r2SCAN gives Ba4CdIn in P4/mmm a CIELAB lightness L* of 77, a CIE 1976 a* coordinate of 3, a yellowness (b*) of 11 and a CIE 1976 a,b chroma of 12.

r2SCAN gives orthorhombic In4CoSr in Pmma, orthorhombic an atomic volume of 23.5 Å3/atom.

r2SCAN+rVV10 predicts that monoclinic HgPb2O2I2 in C2/m, monoclinic has a me* along b of 0.43 m0, a me* (⊥ bc) of 0.45 m0 and a c-axis electron effective mass of 0.60 m0.

r2SCAN predicts that tetragonal GaPtPdTi in I-4m2, tetragonal has a saturation magnetization of 0.18 T and a spin polarization P at the Fermi energy of 42 %.

r2SCAN gives rhombohedral Al2Zn2Cu3 in R-3m, rhombohedral a 450 nm reflectance of 54 %, a 550 nm reflectance of 53 %, a 633 nm reflectance of 52 % and a 650 nm reflectance of 58 %.

r2SCAN+rVV10 gives monoclinic ScCs3Cl6 in C2/c, monoclinic a me* of 12.00 m0.

HSE06 predicts that rhombohedral PmPr4Ce3N8 in R-3m, rhombohedral (remark: 4f levels left out) has a calculated electronic band gap of 0.00 eV.

r2SCAN gives orthorhombic Au2Ca3Ge in Cmmm, orthorhombic an average QTAIM atomic volume of Ca of 13.9 Å^3, an average QTAIM atomic volume of Au of 33.2 Å^3 and an average QTAIM atomic volume of Ge of 33.2 Å^3.